Q: What does HSE give for Na4O12Ti5 [C2/m, #12]?
A: The computed smallest direct gap is 4.65 eV and the computed band gap including spin-orbit coupling is 4.57 eV.